First-principles data

rhombohedral HfTiSnS6 (R-3), uniaxially strained by +0.75% along [11-20] by rev-vdW-DF2 => calculated smallest direct gap 0.646 eV
hexagonal OsO2F4 (P61), ε_biax = +1.5% in the (0001) plane by HSE06+D3(BJ) => calculated smallest direct gap 3.867 eV
orthorhombic C6H2Br2N2O (P212121), under 2 GPa pressure by r2SCAN+rVV10 => calculated smallest direct gap 2.091 eV
face-centered cubic argon, under 4.5 GPa pressure by DSH => calculated smallest direct gap 14.31 eV; vs experiment: Ar (fcc, Fm-3m) at ambient pressure: band gap = 14.2 eV
rhombohedral ordered Hg0.25Zn0.75S0.25Te0.75 (R3m) by PBE0-1/3 => calculated smallest direct gap 1.711 eV
rock-salt LiCl (Fm-3m) by GW (G0W0@PBE) => calculated smallest direct gap 9.081 eV; vs experiment: band gap = 9.5 eV (approximate, exciton absorption not clearly separated, optical absorption)
orthorhombic sodium tetraselenophosphate (Na3PSe4) (Pmn21) by M06 => calculated smallest direct gap 3.595 eV
tetragonal dipotassium monoxide (K2O) (P42/mnm) by QSGW => calculated smallest direct gap 3.853 eV